At the r2SCAN meta-GGA level, an O atom (bonded to 2 In and 2 Zn; 2.44 Å from the defect) at an O vacancy (charge +2; the missing O was bonded to 2 In, 1 Ga and 1 Zn; nearest metals Zn at 2.2 Å, In at 2.5 Å, In at 2.6 Å, Ga at 3.0 Å and Ga at 3.3 Å) in a-InGaZnO4 (low density, 5.53 g/cc) (remark: such values missed their lab check; a learned potential made the glass; includes a lasting rearrangement of the glass) shows a NQCC C_Q for ¹⁷O of 2.70 MHz and a quadrupole asymmetry parameter η of 0.62.